First-principles data

Q: What does PBEsol give for NiCu3 (R-3m) ((0001)-plane biaxial strain: -1%)?
A: The strain normal to the (0001) plane is 0.711 %.

Q: What does PBEsol give for ScMn6Sn3Si3 (P-6m2) ((0001)-plane biaxial strain: +1.2%)?
A: The strain normal to the (0001) plane is -0.851 %.

Task: estimate the PBEsol result for Cs2LiCoF6 (R-3m) (-1% biaxial strain in the (0001) plane).
Answer: strain normal to the (0001) plane 0.613 %

Q: What does PBE+D3(BJ) give for In3GaTeSe3 (P3m1) ((0001)-plane biaxial strain: +1.2%)?
A: The strain normal to the (0001) plane is -0.909 %.

Q: What does PBE give for Ga5AlAs6 (R3) ((0001)-plane biaxial strain: +2.4%)?
A: The strain normal to the (0001) plane is -0.870 %.

Q: What does PBEsol give for YbC6 (P6_3/mmc) ((0001)-plane biaxial strain: -0.75%)?
A: The strain normal to the (0001) plane is 0.596 %.

Q: What does PBE+D3(BJ) give for HfSnSe4 (P-3m1) ((0001)-plane biaxial strain: +1.6%)?
A: The strain normal to the (0001) plane is -0.955 %.

Q: What does r2SCAN give for NaMoSO (R3m) ((0001)-plane biaxial strain: +2%)?
A: The strain normal to the (0001) plane is -1.440 %.